r²SCAN ΔSCF on r²SCAN+rVV10 geometries run on (2×2)-O/Ru(0001) (0.25 ML, hcp hollow), B atom (in BCl2; bonded to 2 Cl, and to O of the surface) of reacted BCl3 (split into BCl2 (on O and Ru) and Cl (on Ru)), adsorption density 0.99 nm⁻² (remark: its lab check passed, but had no case like this; other products may be lower) finished: boron 1s electron binding energy below the Fermi level after calibration against a single experimental peak = 191.42 eV